Simulation summary

Within hybrid DFT (HSE06), an interstitial C defect in the near-interface region of an Al2O3/4H-SiC(0001) stack (2.8 Å into the amorphous Al2O3 from interface 1, the Si face, (0001), of 4H-SiC against Al2O3, bonded to 1 Al + 2 O at charge +2, bonded to 2 Al + 1 H + 1 O at charge -2) (remark: one site in one model; its rebonding leaves an atom further out short of a bond; the defect moves or rebonds away from this site; its depth differs with its charge; this method missed its lab check) is found to have a spacing of the (q/q−1) and (q+1/q) charge transition levels, U_eff = ε(q/q−1) − ε(q+1/q), at q = +1 of -0.15 eV.

the reaction Co(Me-amd)2* → Co(Me-amd)* + Me-amd* on Si-terminated CoSi2(111) precovered with 5.4 CH3 per nm² (1.49 nm² cell, Me-amd: N,N'-dimethylacetamidinate) was studied in harmonic transition-state theory on optB88-vdW//rev-vdW-DF2 (remark: the same calculation in rev-vdW-DF2 missed its lab check on clean surfaces' barriers; the barrier may be far too high, as the path may not begin at the reactant's lowest pose; the surface itself rearranges; the barrier may be far too high, as the top wasn't joined to the reactant; no saddle, as the path falls straight to the products; may be too fast, as any rise to the separated fragments isn't counted), where its log₁₀ of the reaction probability per gas-surface collision at 300 °C, without blocking by the layer equals 0.0.